First-principles data

compound	symmetry	theory	me* [m0]
ordered Ga0.5Al0.5Sb	Pmn2_1	PBEsol+D3(BJ)	0.15
CaP4	P21/c	HLE16	1.55
Na1 Rh1 Se2	R-3m	rev-vdW-DF2	0.26
ordered Cu2ZnSnSe0.5S3.5	Pm	r2SCAN meta-GGA	0.11